DFT results

Al2CO in I-42d, (110) surface, 6.2 Å film | LAK (remark: doubtful: it includes the strain energy of another functional's geometry) | surface energy: 1.76 J/m²
thallium(I) triiodide (TlI₃) in Pnma, (001) face, t_film = 19.1 Å | GGA-PBEsol | calculated band gap: 1.57 eV
SrCaRhGa in R3m, (11-20) surface, 6.4 Å film | HSE (remark: doubtful: it includes the strain energy of another functional's geometry) | surface energy: 0.75 J/m²
InGeTe3 in P-31m | rVV10 | elastic constant C44: 8.18 GPa | Poisson's ratio (Hill average): 0.291
WVS₃Se in P3m1, I dopant on a S site (I(S)) (site 1 of 6), sublattice concentration 1/18 | rVV10 | substitution energy: 1.58 eV
Ti₅NiGa₄(110) surface in P4/mmm, t_film = 5.9 Å | r2SCAN+rVV10 | work function: 4.20 eV
Cs₂TaBr₆(110) surface in Fm3̄m, t_film = 3.8 Å | r²SCAN | mean distance to the nearest neighbour: 2.804 Å | distance between the film's outermost nuclei: 3.663 Å | shortest distance between two atoms: 2.575 Å
PtNi₂Cu₃ in Cm | vdW-DF-C09 | density of states within about 0.2 eV of the Fermi level: 1.019 states/eV per atom
A15 V₃Sn, Au dopant on a Sn site (Au(Sn)), sublattice concentration 1/8 | r²SCAN | lattice constant a: 4.922 Å | mean distance from the doped site to its 12 nearest neighbours: 2.728 Å | change in volume per atom: -0.772 %
RuNi₂Cu₂(112̄0) surface in R3̄m, t_film = 5.1 Å | HSE | density of states within about 0.2 eV of the Fermi level: 0.455 states/eV per atom
CuNiAl₁₂ in R3̄ | PET-OMat-S (machine-learned potential) | elastic constant C44: 32.53 GPa | highest zone-centre vibration of the computed cell: 353.4 cm⁻¹ | energy of mixing from NiAl6 and CuAl6 in the R-3 structure: 2.313 meV/atom | Poisson's ratio (Hill average): 0.361 | longitudinal speed of sound in a polycrystal: 6.089 km/s | transverse speed of sound in a polycrystal: 2.837 km/s
chalcopyrite silver gallium telluride, Ge dopant on a Te site (Ge(Te)), sublattice concentration 1/16 | mTASK | calculated gap between filled and empty levels: 0.473 eV